Formula & Case & Functional & Remark & Activation energy of the vacancy hop relative to Cu's own (barrier difference less binding) [eV] \\
\hline
Ga on Cu's site in amorphous Cu50Ta50 & mean over sites & RPBE on r2SCAN geometries & the same calculation in r2SCAN missed its lab check; a learned potential made the glass; only 2 sites gave a value; sites were chosen for an easy hop of the host's atom & -0.24 \\